Calculated properties

When BiMg16Si7O31F [Cm, monoclinic] is calculated with r2SCAN0, the energy above competing phases is 108 meV/atom.
When Li3Ga5N6 (11-1) [Cm, monoclinic] is calculated with r2SCAN (remark: may be polar), the surface energy is 1.63 J/m².
We ran r2SCAN on Ni11CuB12 [Cm] and found that its net magnetic moment is 0.00 μB per atom.
When tetragonal Pt2Si (001) is calculated with RPBE, the adsorption energy of C by RPBE is 3.39 eV.
We ran r2SCAN on Zr10Ni4Pt6In6Sb3Te [P1, triclinic] and found that its formation energy is -0.89 eV per atom.
When BeAs2O6 (20-1) [C2, monoclinic] is calculated with r2SCAN, the ionization potential is 9.25 eV.
We ran r2SCAN on Ni3Ga2Al2 (110) [I4/mmm, tetragonal] (no spin) and found that its surface energy is 1.18 J/m².
We ran r2SCAN on Ni4Pt5 (310) [C2/m, monoclinic] and found that its surface energy is 1.72 J/m².